Bi4Sb2SeTe8, Ge substituting for Sb in a sheet, 1 in 4 by HSE06 hybrid DFT -> computed widest gap near the Fermi level 0.941 eV, computed gap between filled and empty levels 0.000 eV